Relaxed structures from a DFT study of these cases:
- tricarbonyl(1,3-cyclohexadiene)ruthenium adsorbed on a full inhibitor layer of aniline (bound by aniline → C6H6N* + ½ H2; 4.5 per nm²) on bare TiN(100)
- the reaction Ru(chd)(CO)3 → Ru(chd)(CO)2* + CO* (Ru(chd)(CO)3 = tricarbonyl(1,3-cyclohexadiene)ruthenium) at a full inhibitor layer of aniline (bound by aniline → C6H6N* + ½ H2; 4.5 per nm²) on bare TiN(100)
- the reaction [C6H6N]* + Ru(chd)(CO)3 → [C6H6N]Ru(chd)(CO)2* + CO (Ru(chd)(CO)3 = tricarbonyl(1,3-cyclohexadiene)ruthenium) at a full inhibitor layer of aniline (bound by aniline → C6H6N* + ½ H2; 4.5 per nm²) on bare TiN(100)
- the reaction Ru(chd)(CO)3 → C9H7O3Ru* + H* (by C-H scission, on the surface's metal atoms; Ru(chd)(CO)3 = tricarbonyl(1,3-cyclohexadiene)ruthenium) at a full inhibitor layer of aniline (bound by aniline → C6H6N* + ½ H2; 4.5 per nm²) on bare TiN(100)
- tricarbonyl(1,3-cyclohexadiene)ruthenium adsorbed on a full inhibitor layer of aniline (bound by aniline → C6H6N* + ½ H2; 4.5 per nm²), less one molecule per cell, on bare TiN(100)
- the reaction [C6H6N]* + Ru(chd)(CO)3 → [C6H6N]Ru(chd)(CO)2* + CO (Ru(chd)(CO)3 = tricarbonyl(1,3-cyclohexadiene)ruthenium) at a full inhibitor layer of aniline (bound by aniline → C6H6N* + ½ H2; 4.5 per nm²), less one molecule per cell, on bare TiN(100)
- the reaction Ru(chd)(CO)3 → C9H7O3Ru* + H* (by C-H scission, on the surface's metal atoms; Ru(chd)(CO)3 = tricarbonyl(1,3-cyclohexadiene)ruthenium) at a full inhibitor layer of aniline (bound by aniline → C6H6N* + ½ H2; 4.5 per nm²), less one molecule per cell, on bare TiN(100)
- the reaction Ru(chd)(CO)3 → Ru(chd)(CO)2* + CO* (Ru(chd)(CO)3 = tricarbonyl(1,3-cyclohexadiene)ruthenium) at a full inhibitor layer of aniline (bound by aniline → C6H6N* + ½ H2; 4.5 per nm²), less one molecule per cell, on bare TiN(100)

They can include metastable forms and reference structures, such as a clean host or a free molecule. Learned potentials proposed many of the starting structures, and made any amorphous part.

A slab (C57H56N88O3RuTi80), relaxed in r2SCAN+rVV10 with the first 80 atoms held:
285
Lattice="13.3585 0 0 0 13.3585 0 0 0 32.5" pbc="T T F"
N 0 0 6
N 6.679 0 6
Ti 4.676 0.668 6
Ti 11.355 0.668 6
N 2.672 1.336 6
N 9.351 1.336 6
Ti 0.668 2.004 6
Ti 7.347 2.004 6
N 5.343 2.672 6
N 12.023 2.672 6
Ti 3.34 3.34 6
Ti 10.019 3.34 6
N 1.336 4.008 6
N 8.015 4.008 6
Ti 6.011 4.676 6
Ti 12.691 4.676 6
N 4.008 5.343 6
N 10.687 5.343 6
Ti 2.004 6.011 6
Ti 8.683 6.011 6
N 0 6.679 6
N 6.679 6.679 6
Ti 4.676 7.347 6
Ti 11.355 7.347 6
N 2.672 8.015 6
N 9.351 8.015 6
Ti 0.668 8.683 6
Ti 7.347 8.683 6
N 5.343 9.351 6
N 12.023 9.351 6
Ti 3.34 10.019 6
Ti 10.019 10.019 6
N 1.336 10.687 6
N 8.015 10.687 6
Ti 6.011 11.355 6
Ti 12.691 11.355 6
N 4.008 12.023 6
N 10.687 12.023 6
Ti 2.004 12.691 6
Ti 8.683 12.691 6
Ti 0 0 8.112
Ti 6.679 0 8.112
N 4.676 0.668 8.112
N 11.355 0.668 8.112
Ti 2.672 1.336 8.112
Ti 9.351 1.336 8.112
N 0.668 2.004 8.112
N 7.347 2.004 8.112
Ti 5.343 2.672 8.112
Ti 12.023 2.672 8.112
N 3.34 3.34 8.112
N 10.019 3.34 8.112
Ti 1.336 4.008 8.112
Ti 8.015 4.008 8.112
N 6.011 4.676 8.112
N 12.691 4.676 8.112
Ti 4.008 5.343 8.112
Ti 10.687 5.343 8.112
N 2.004 6.011 8.112
N 8.683 6.011 8.112
Ti 0 6.679 8.112
Ti 6.679 6.679 8.112
N 4.676 7.347 8.112
N 11.355 7.347 8.112
Ti 2.672 8.015 8.112
Ti 9.351 8.015 8.112
N 0.668 8.683 8.112
N 7.347 8.683 8.112
Ti 5.343 9.351 8.112
Ti 12.023 9.351 8.112
N 3.34 10.019 8.112
N 10.019 10.019 8.112
Ti 1.336 10.687 8.112
Ti 8.015 10.687 8.112
N 6.011 11.355 8.112
N 12.691 11.355 8.112
Ti 4.008 12.023 8.112
Ti 10.687 12.023 8.112
N 2.004 12.691 8.112
N 8.683 12.691 8.112
Ti 4.7 0.651 10.222
Ti 11.379 0.651 10.221
N 2.678 1.329 10.237
N 9.358 1.329 10.237
Ti 0.671 2.003 10.231
Ti 7.35 2.004 10.23
N 5.338 2.678 10.242
N 12.017 2.678 10.241
Ti 3.311 3.355 10.222
Ti 9.991 3.354 10.221
Ti 6.056 4.687 10.23
Ti 12.736 4.686 10.229
N 4.007 5.343 10.249
N 10.687 5.343 10.249
Ti 1.961 6.004 10.221
Ti 8.64 6.004 10.221
Ti 4.699 7.33 10.222
Ti 11.379 7.331 10.221
N 2.678 8.009 10.238
N 9.357 8.009 10.237
Ti 0.67 8.682 10.231
Ti 7.349 8.681 10.231
N 5.338 9.357 10.241
N 12.017 9.357 10.242
Ti 3.311 10.034 10.222
Ti 9.991 10.034 10.222
Ti 6.056 11.365 10.229
Ti 12.736 11.366 10.23
N 4.008 12.022 10.249
N 10.687 12.022 10.249
Ti 1.961 12.684 10.221
Ti 8.641 12.684 10.221
N 6.677 0.006 10.258
N 13.356 0.006 10.259
N 1.339 4.002 10.255
N 8.018 4.002 10.255
N 6.676 6.686 10.259
N 13.356 6.686 10.258
N 1.338 10.681 10.255
N 8.018 10.68 10.255
Ti 2.664 1.342 12.225
Ti 9.343 1.342 12.225
Ti 5.353 2.663 12.224
Ti 12.032 2.663 12.224
Ti 4.001 5.345 12.238
Ti 10.681 5.345 12.238
Ti 2.662 8.02 12.226
Ti 9.344 8.021 12.222
Ti 5.351 9.343 12.224
Ti 12.031 9.343 12.225
Ti 4.002 12.025 12.239
Ti 10.679 12.024 12.239
N 4.647 0.669 12.327
N 11.325 0.668 12.326
N 0.671 2.006 12.33
N 7.352 2.007 12.328
N 3.361 3.331 12.335
N 10.041 3.332 12.333
N 6.006 4.679 12.341
N 12.684 4.679 12.34
N 2.015 6.016 12.325
N 8.694 6.017 12.325
N 4.646 7.348 12.328
N 11.325 7.348 12.326
N 0.671 8.685 12.331
N 7.349 8.684 12.332
N 3.362 10.011 12.335
N 10.04 10.01 12.337
N 6.005 11.358 12.341
N 12.685 11.358 12.342
N 2.016 12.695 12.325
N 8.695 12.695 12.324
Ti 1.369 4.003 12.535
Ti 8.05 4.003 12.536
Ti 6.649 6.669 12.526
Ti 13.329 6.669 12.52
Ti 1.372 10.682 12.533
Ti 8.046 10.68 12.532
Ti 6.654 13.347 12.515
Ti 13.33 13.347 12.523
H 2.83 1.751 14.442
H 9.573 1.764 14.429
H 9.462 8.401 14.442
H 2.928 8.47 14.441
N 6.6 0.181 14.481
N 13.263 0.177 14.489
N 8.123 4.038 14.497
N 1.429 4.051 14.496
N 6.582 6.852 14.499
N 13.263 6.856 14.489
N 1.439 10.717 14.499
N 8.101 10.725 14.497
H 5.134 4.598 14.584
H 11.822 4.591 14.608
H 5.172 11.273 14.63
H 11.848 11.259 14.608
H 0.459 0.984 14.773
H 7.165 0.982 14.759
H 1.047 4.941 14.812
H 7.734 4.921 14.823
H 0.464 7.658 14.773
H 7.138 7.656 14.788
H 1.036 11.596 14.823
H 7.721 11.618 14.81
C 2.442 2.038 15.418
C 9.16 2.027 15.402
C 2.501 8.722 15.41
C 9.124 8.719 15.426
C 5.211 5.12 15.533
C 11.882 5.14 15.543
C 11.898 11.81 15.543
C 8.453 3.236 15.558
C 1.752 3.257 15.564
C 5.955 6.315 15.601
C 12.616 6.342 15.591
C 1.769 9.918 15.56
C 8.446 9.946 15.568
C 5.205 11.849 15.55
C 12.62 13.019 15.592
C 5.936 13.052 15.584
H 3.272 0.297 16.341
H 9.995 0.28 16.313
H 3.37 6.996 16.33
H 9.978 6.99 16.353
C 2.751 1.233 16.504
C 9.463 1.208 16.481
C 2.814 7.911 16.492
C 9.468 7.932 16.514
H 4.159 3.596 16.602
H 10.832 3.636 16.643
H 10.858 10.299 16.639
C 4.683 4.539 16.678
C 11.346 4.587 16.699
H 4.108 10.389 16.663
C 4.631 11.336 16.706
C 11.361 11.255 16.696
C 12.723 0.309 16.839
C 6.026 0.374 16.816
C 12.73 6.986 16.839
H 6.564 1.314 16.855
H 13.249 1.255 16.894
C 1.416 3.642 16.881
C 8.105 3.601 16.877
C 6.095 6.922 16.867
H 6.647 7.853 16.942
H 13.264 7.928 16.893
C 1.397 10.273 16.876
C 8.155 10.358 16.889
H 7.583 4.538 17.038
H 0.903 4.585 17.034
H 0.852 11.198 17.034
H 7.659 11.312 17.044
C 2.408 1.631 17.79
C 9.099 1.584 17.769
C 2.428 8.277 17.776
C 9.175 8.361 17.804
C 4.85 5.14 17.921
C 11.492 5.223 17.927
C 11.491 11.897 17.923
C 4.74 12.015 17.914
C 1.746 2.846 17.965
C 8.43 2.793 17.953
C 5.557 6.337 18.001
C 12.183 6.431 17.983
C 1.725 9.469 17.953
C 8.529 9.585 17.973
C 12.172 13.111 17.98
C 5.443 13.217 17.958
H 9.33 0.94 18.607
H 2.653 1.004 18.638
H 2.672 7.64 18.618
H 9.454 7.753 18.655
H 4.439 4.675 18.809
H 11.074 4.777 18.822
H 11.063 11.457 18.816
H 4.281 11.617 18.809
H 12.273 0.278 18.924
H 5.528 0.408 18.89
H 12.299 6.952 18.928
H 1.408 9.773 18.946
H 8.146 3.109 18.951
H 1.475 3.178 18.961
H 5.694 6.824 18.961
H 5.914 9.395 19.045
H 8.322 9.954 18.97
H 3.605 9.858 19.978
C 5.676 9.189 20.083
O 8.085 12.361 20.231
C 4.388 9.451 20.605
H 7.673 8.714 20.719
C 7.226 11.781 20.723
C 6.644 8.777 21.059
Ru 5.835 10.784 21.577
C 4.682 12.311 21.608
O 3.971 13.211 21.609
H 6.275 6.756 21.657
C 4.253 9.277 22.02
C 6.253 7.757 22.107
H 4.191 7.203 22.539
H 3.327 9.633 22.462
C 4.861 8.059 22.682
H 7.004 7.75 22.9
C 6.503 10.825 23.365
H 4.917 8.226 23.76
O 6.884 10.773 24.444

A slab (C57H56N88O3RuTi80), relaxed in r2SCAN+rVV10 with the first 80 atoms held:
285
Lattice="13.3585 0 0 0 13.3585 0 0 0 32.5" pbc="T T F"
N 0 0 6
N 6.679 0 6
Ti 4.676 0.668 6
Ti 11.355 0.668 6
N 2.672 1.336 6
N 9.351 1.336 6
Ti 0.668 2.004 6
Ti 7.347 2.004 6
N 5.343 2.672 6
N 12.023 2.672 6
Ti 3.34 3.34 6
Ti 10.019 3.34 6
N 1.336 4.008 6
N 8.015 4.008 6
Ti 6.011 4.676 6
Ti 12.691 4.676 6
N 4.008 5.343 6
N 10.687 5.343 6
Ti 2.004 6.011 6
Ti 8.683 6.011 6
N 0 6.679 6
N 6.679 6.679 6
Ti 4.676 7.347 6
Ti 11.355 7.347 6
N 2.672 8.015 6
N 9.351 8.015 6
Ti 0.668 8.683 6
Ti 7.347 8.683 6
N 5.343 9.351 6
N 12.023 9.351 6
Ti 3.34 10.019 6
Ti 10.019 10.019 6
N 1.336 10.687 6
N 8.015 10.687 6
Ti 6.011 11.355 6
Ti 12.691 11.355 6
N 4.008 12.023 6
N 10.687 12.023 6
Ti 2.004 12.691 6
Ti 8.683 12.691 6
Ti 0 0 8.112
Ti 6.679 0 8.112
N 4.676 0.668 8.112
N 11.355 0.668 8.112
Ti 2.672 1.336 8.112
Ti 9.351 1.336 8.112
N 0.668 2.004 8.112
N 7.347 2.004 8.112
Ti 5.343 2.672 8.112
Ti 12.023 2.672 8.112
N 3.34 3.34 8.112
N 10.019 3.34 8.112
Ti 1.336 4.008 8.112
Ti 8.015 4.008 8.112
N 6.011 4.676 8.112
N 12.691 4.676 8.112
Ti 4.008 5.343 8.112
Ti 10.687 5.343 8.112
N 2.004 6.011 8.112
N 8.683 6.011 8.112
Ti 0 6.679 8.112
Ti 6.679 6.679 8.112
N 4.676 7.347 8.112
N 11.355 7.347 8.112
Ti 2.672 8.015 8.112
Ti 9.351 8.015 8.112
N 0.668 8.683 8.112
N 7.347 8.683 8.112
Ti 5.343 9.351 8.112
Ti 12.023 9.351 8.112
N 3.34 10.019 8.112
N 10.019 10.019 8.112
Ti 1.336 10.687 8.112
Ti 8.015 10.687 8.112
N 6.011 11.355 8.112
N 12.691 11.355 8.112
Ti 4.008 12.023 8.112
Ti 10.687 12.023 8.112
N 2.004 12.691 8.112
N 8.683 12.691 8.112
Ti 4.7 0.651 10.222
Ti 11.379 0.651 10.222
N 2.678 1.329 10.237
N 9.358 1.329 10.237
Ti 0.67 2.003 10.231
Ti 7.35 2.004 10.231
N 5.338 2.678 10.241
N 12.017 2.678 10.241
Ti 3.311 3.354 10.222
Ti 9.991 3.354 10.222
Ti 6.056 4.687 10.23
Ti 12.736 4.686 10.229
N 4.007 5.343 10.249
N 10.687 5.343 10.249
Ti 1.961 6.004 10.221
Ti 8.64 6.004 10.221
Ti 4.699 7.33 10.222
Ti 11.379 7.331 10.221
N 2.678 8.009 10.238
N 9.357 8.009 10.237
Ti 0.67 8.682 10.232
Ti 7.349 8.681 10.231
N 5.338 9.357 10.241
N 12.017 9.357 10.242
Ti 3.311 10.033 10.222
Ti 9.991 10.034 10.222
Ti 6.056 11.365 10.229
Ti 12.736 11.366 10.23
N 4.008 12.022 10.249
N 10.687 12.022 10.249
Ti 1.961 12.684 10.221
Ti 8.641 12.683 10.221
N 6.677 0.006 10.258
N 13.356 0.006 10.259
N 1.339 4.001 10.255
N 8.018 4.002 10.255
N 6.677 6.685 10.259
N 13.356 6.686 10.259
N 1.338 10.681 10.255
N 8.017 10.68 10.255
Ti 2.664 1.342 12.225
Ti 9.343 1.342 12.225
Ti 5.353 2.663 12.224
Ti 12.032 2.663 12.224
Ti 4.001 5.345 12.238
Ti 10.681 5.345 12.238
Ti 2.662 8.02 12.226
Ti 9.343 8.021 12.222
Ti 5.352 9.343 12.224
Ti 12.032 9.342 12.225
Ti 4.002 12.025 12.239
Ti 10.68 12.024 12.239
N 4.647 0.668 12.327
N 11.325 0.668 12.326
N 0.671 2.006 12.331
N 7.351 2.007 12.328
N 3.361 3.331 12.335
N 10.041 3.331 12.333
N 6.006 4.679 12.341
N 12.684 4.679 12.34
N 2.015 6.016 12.325
N 8.695 6.016 12.326
N 4.646 7.347 12.328
N 11.325 7.348 12.326
N 0.671 8.685 12.332
N 7.349 8.684 12.332
N 3.362 10.011 12.334
N 10.04 10.01 12.337
N 6.004 11.358 12.342
N 12.685 11.358 12.342
N 2.016 12.695 12.325
N 8.695 12.694 12.324
Ti 1.369 4.003 12.535
Ti 8.05 4.003 12.536
Ti 6.649 6.669 12.526
Ti 13.329 6.668 12.521
Ti 1.372 10.682 12.533
Ti 8.047 10.68 12.532
Ti 6.652 13.346 12.517
Ti 13.33 13.347 12.523
H 2.835 1.75 14.441
H 9.573 1.761 14.43
H 9.471 8.404 14.438
H 2.934 8.473 14.439
N 6.599 0.18 14.482
N 13.263 0.176 14.489
N 1.43 4.048 14.496
N 8.125 4.037 14.497
N 6.582 6.85 14.498
N 13.264 6.855 14.489
N 1.441 10.718 14.499
N 8.102 10.723 14.497
H 5.138 4.593 14.579
H 11.827 4.588 14.608
H 5.164 11.275 14.638
H 11.845 11.26 14.606
H 0.459 0.982 14.773
H 7.164 0.982 14.758
H 1.047 4.938 14.813
H 7.735 4.921 14.824
H 0.464 7.658 14.774
H 7.136 7.654 14.788
H 1.037 11.596 14.824
H 7.72 11.615 14.811
C 2.446 2.036 15.417
C 9.162 2.026 15.403
C 2.505 8.723 15.409
C 9.126 8.716 15.421
C 5.213 5.114 15.529
C 11.885 5.137 15.543
C 11.897 11.809 15.542
C 8.456 3.235 15.558
C 1.754 3.254 15.564
C 5.954 6.31 15.599
C 12.617 6.34 15.591
C 1.771 9.918 15.559
C 8.445 9.942 15.566
C 5.205 11.85 15.559
C 12.62 13.016 15.592
C 5.939 13.052 15.588
H 3.28 0.297 16.34
H 9.997 0.28 16.314
H 3.373 6.996 16.327
H 9.98 6.986 16.345
C 2.757 1.231 16.502
C 9.466 1.208 16.482
C 2.816 7.91 16.49
C 9.468 7.926 16.508
H 4.164 3.586 16.595
H 10.837 3.632 16.642
H 10.855 10.298 16.636
C 4.686 4.531 16.673
C 11.35 4.583 16.698
H 4.112 10.392 16.678
C 4.637 11.338 16.718
C 11.36 11.253 16.695
C 12.727 0.304 16.84
C 6.037 0.373 16.82
C 12.729 6.985 16.839
H 13.254 1.249 16.897
H 6.576 1.313 16.856
C 1.418 3.639 16.881
C 8.109 3.602 16.878
C 6.091 6.917 16.866
H 6.641 7.849 16.943
H 13.262 7.927 16.893
C 1.397 10.271 16.875
C 8.152 10.35 16.887
H 7.587 4.54 17.038
H 0.904 4.581 17.034
H 0.851 11.195 17.033
H 7.655 11.302 17.044
C 2.413 1.629 17.789
C 9.104 1.585 17.77
C 2.428 8.275 17.774
C 9.17 8.351 17.798
C 4.849 5.13 17.917
C 11.493 5.22 17.927
C 11.492 11.892 17.923
C 4.756 12.016 17.926
C 1.75 2.843 17.964
C 8.436 2.796 17.954
C 5.553 6.329 17.999
C 12.183 6.429 17.983
C 1.724 9.466 17.951
C 8.523 9.573 17.97
C 12.176 13.105 17.981
C 5.461 13.217 17.966
H 9.336 0.943 18.609
H 2.66 1.002 18.636
H 2.671 7.636 18.615
H 9.448 7.739 18.648
H 4.438 4.664 18.804
H 11.075 4.774 18.821
H 11.064 11.452 18.815
H 4.305 11.617 18.825
H 12.279 0.27 18.926
H 5.555 0.406 18.898
H 12.297 6.95 18.927
H 1.404 9.768 18.944
H 8.153 3.112 18.952
H 1.479 3.174 18.961
H 5.687 6.816 18.958
H 5.839 9.421 19.009
H 8.312 9.939 18.967
C 5.618 9.172 20.041
H 3.564 9.902 20.02
O 8.078 12.316 20.262
H 7.614 8.613 20.603
C 4.35 9.444 20.607
C 7.234 11.713 20.753
C 6.597 8.69 20.972
H 6.189 6.655 21.491
Ru 5.854 10.694 21.601
C 4.74 12.24 21.76
O 4.048 13.151 21.842
C 6.204 7.635 21.985
C 4.244 9.209 22.016
H 4.138 7.115 22.439
H 3.34 9.568 22.496
C 4.834 7.946 22.607
H 6.973 7.574 22.757
C 6.586 10.627 23.362
H 4.918 8.06 23.689
O 7.005 10.506 24.422

A slab (C51H50N87O3RuTi80), relaxed in r2SCAN+rVV10 with the first 80 atoms held:
272
Lattice="13.3585 0 0 0 13.3585 0 0 0 32.5" pbc="T T F"
N 0 0 6
N 6.679 0 6
Ti 4.676 0.668 6
Ti 11.355 0.668 6
N 2.672 1.336 6
N 9.351 1.336 6
Ti 0.668 2.004 6
Ti 7.347 2.004 6
N 5.343 2.672 6
N 12.023 2.672 6
Ti 3.34 3.34 6
Ti 10.019 3.34 6
N 1.336 4.008 6
N 8.015 4.008 6
Ti 6.011 4.676 6
Ti 12.691 4.676 6
N 4.008 5.343 6
N 10.687 5.343 6
Ti 2.004 6.011 6
Ti 8.683 6.011 6
N 0 6.679 6
N 6.679 6.679 6
Ti 4.676 7.347 6
Ti 11.355 7.347 6
N 2.672 8.015 6
N 9.351 8.015 6
Ti 0.668 8.683 6
Ti 7.347 8.683 6
N 5.343 9.351 6
N 12.023 9.351 6
Ti 3.34 10.019 6
Ti 10.019 10.019 6
N 1.336 10.687 6
N 8.015 10.687 6
Ti 6.011 11.355 6
Ti 12.691 11.355 6
N 4.008 12.023 6
N 10.687 12.023 6
Ti 2.004 12.691 6
Ti 8.683 12.691 6
Ti 0 0 8.112
Ti 6.679 0 8.112
N 4.676 0.668 8.112
N 11.355 0.668 8.112
Ti 2.672 1.336 8.112
Ti 9.351 1.336 8.112
N 0.668 2.004 8.112
N 7.347 2.004 8.112
Ti 5.343 2.672 8.112
Ti 12.023 2.672 8.112
N 3.34 3.34 8.112
N 10.019 3.34 8.112
Ti 1.336 4.008 8.112
Ti 8.015 4.008 8.112
N 6.011 4.676 8.112
N 12.691 4.676 8.112
Ti 4.008 5.343 8.112
Ti 10.687 5.343 8.112
N 2.004 6.011 8.112
N 8.683 6.011 8.112
Ti 0 6.679 8.112
Ti 6.679 6.679 8.112
N 4.676 7.347 8.112
N 11.355 7.347 8.112
Ti 2.672 8.015 8.112
Ti 9.351 8.015 8.112
N 0.668 8.683 8.112
N 7.347 8.683 8.112
Ti 5.343 9.351 8.112
Ti 12.023 9.351 8.112
N 3.34 10.019 8.112
N 10.019 10.019 8.112
Ti 1.336 10.687 8.112
Ti 8.015 10.687 8.112
N 6.011 11.355 8.112
N 12.691 11.355 8.112
Ti 4.008 12.023 8.112
Ti 10.687 12.023 8.112
N 2.004 12.691 8.112
N 8.683 12.691 8.112
N 13.354 0.007 10.243
Ti 4.684 0.656 10.228
Ti 11.341 0.667 10.235
N 2.677 1.332 10.247
N 9.351 1.331 10.241
Ti 0.687 2.026 10.213
Ti 7.361 1.989 10.236
N 5.343 2.678 10.241
N 12.019 2.679 10.24
Ti 3.316 3.345 10.227
Ti 9.988 3.355 10.225
Ti 6.056 4.692 10.229
Ti 12.726 4.689 10.222
N 4.011 5.345 10.246
N 10.688 5.344 10.245
Ti 1.968 6.011 10.227
Ti 8.649 6.007 10.224
Ti 4.703 7.337 10.227
Ti 11.386 7.332 10.223
N 2.682 8.008 10.247
N 9.36 8.011 10.24
Ti 0.676 8.674 10.223
Ti 7.348 8.678 10.234
N 5.338 9.359 10.242
N 12.016 9.353 10.237
Ti 3.308 10.031 10.235
Ti 9.982 10.038 10.221
Ti 12.729 11.34 10.216
Ti 6.055 11.366 10.235
N 4.014 12.02 10.25
N 10.687 12.024 10.244
Ti 1.994 12.685 10.225
Ti 8.644 12.688 10.223
N 6.672 0.005 10.262
N 1.34 4.013 10.254
N 8.017 4 10.258
N 0.001 6.683 10.256
N 6.682 6.686 10.262
N 1.338 10.682 10.253
N 8.015 10.682 10.255
Ti 5.351 2.66 12.219
Ti 12.043 2.66 12.221
Ti 4.014 5.352 12.236
Ti 9.351 8.023 12.219
Ti 5.359 9.344 12.225
Ti 12.036 9.357 12.222
Ti 10.689 12.031 12.229
Ti 13.352 13.349 12.236
N 4.642 0.671 12.326
Ti 9.346 1.331 12.274
Ti 2.645 1.352 12.285
N 0.655 1.997 12.288
N 7.339 1.987 12.313
N 3.365 3.345 12.339
N 10.041 3.346 12.311
N 6.018 4.678 12.342
N 12.675 4.676 12.323
Ti 10.696 5.338 12.252
N 8.706 6.016 12.332
N 4.662 7.352 12.345
N 11.344 7.365 12.329
Ti 2.663 8.019 12.253
N 0.668 8.669 12.297
N 7.358 8.683 12.336
N 10.035 10.02 12.34
N 6.009 11.354 12.342
N 12.674 11.365 12.349
Ti 3.986 12.029 12.25
N 1.999 12.691 12.335
N 8.69 12.699 12.326
N 11.362 0.669 12.383
N 2.018 6.02 12.353
N 3.35 10.024 12.354
Ti 1.375 4.031 12.479
Ti 8.039 4.001 12.496
Ti 6.67 6.67 12.523
Ti 13.326 6.689 12.522
Ti 1.341 10.681 12.491
Ti 6.649 13.343 12.52
Ti 8.056 10.683 12.555
H 10.06 2.043 14.161
H 10.608 6.295 14.342
H 4.895 4.821 14.444
H 3.2 8.864 14.393
N 6.448 0.118 14.501
N 8.031 3.788 14.475
N 1.285 3.853 14.466
N 13.272 6.657 14.505
N 6.701 6.806 14.515
N 1.105 10.517 14.461
N 8.089 10.771 14.512
H 3.108 1.925 14.601
H 10.048 8.925 14.646
H 5.348 11.047 14.719
H 6.911 0.969 14.816
H 0.609 4.521 14.826
H 7.347 7.525 14.838
H 0.355 11.115 14.792
H 7.548 11.602 14.766
C 2.108 1.63 14.928
H 7.41 4.444 14.942
H 0.809 6.913 14.918
C 9.359 1.805 14.958
C 1.114 2.63 15.049
C 11.081 5.859 15.221
C 8.407 2.788 15.324
C 2.543 8.727 15.251
H 2.656 12.946 15.296
C 1.883 0.339 15.394
C 5.117 5.199 15.438
C 1.457 9.614 15.421
H 10.349 13.33 15.446
C 12.45 6.098 15.453
C 5.033 11.749 15.485
C 5.545 13.063 15.459
C 6.082 6.219 15.589
C 9.618 9.21 15.605
C 8.596 10.18 15.644
C 13.272 2.289 15.709
C 9.626 0.711 15.777
H 12.508 3.05 15.843
C 0.676 0.013 16.003
H 9.209 5.216 16.008
H 3.783 7.211 16.11
C 13.069 1.005 16.183
C 10.266 5.317 16.207
C 2.926 7.853 16.262
H 3.724 3.869 16.365
H 0.522 12.377 16.401
C 5.145 0.57 16.501
H 5.476 1.601 16.477
C 4.48 4.628 16.53
C 7.853 2.677 16.62
C 0.754 9.537 16.646
H 3.946 10.271 16.585
C 4.272 11.301 16.56
H 12.144 0.776 16.7
C 12.956 5.724 16.719
H 10.958 7.962 16.715
C 10.151 8.682 16.775
H 13.241 10.17 16.791
H 0.651 5.882 16.92
C 6.395 6.611 16.911
C 8.109 10.555 16.916
C 9.005 0.58 17.008
H 7.161 3.444 16.958
H 7.311 11.288 16.97
H 7.138 7.391 17.063
C 8.15 1.598 17.433
C 10.784 4.948 17.44
C 2.245 7.824 17.472
C 4.371 0.119 17.555
C 1.149 8.67 17.647
C 3.947 12.151 17.609
H 9.205 13.083 17.639
C 12.14 5.16 17.684
C 4.797 5.036 17.821
C 5.763 6.029 17.995
C 9.664 9.071 18.018
C 8.632 10.007 18.074
O 2.166 2.963 18.21
H 10.143 4.511 18.194
H 4.093 0.817 18.338
H 2.558 7.146 18.255
H 7.689 1.537 18.413
H 3.364 11.781 18.443
H 1.208 12.843 18.475
H 12.572 4.878 18.639
H 0.584 8.639 18.572
H 4.298 4.592 18.673
H 12.188 12.208 18.827
H 10.08 8.647 18.924
C 1.528 2.445 19.01
H 6.024 6.36 18.994
H 8.231 10.316 19.033
O 11.039 2.058 19.099
C 12.094 1.906 19.52
C 0.754 12.896 19.458
H 13.163 10.983 19.61
C 12.88 12.042 19.657
Ru 0.435 1.563 20.308
H 2.73 13.156 20.439
C 1.653 13.109 20.554
H 11.171 12.684 20.844
C 12.203 12.361 21
C 0.476 3.056 21.504
H 12.151 11.463 21.627
C 12.956 0.084 21.748
C 1.028 0.05 21.787
O 0.478 3.943 22.232
H 12.461 0.467 22.635
H 1.605 0.343 22.656
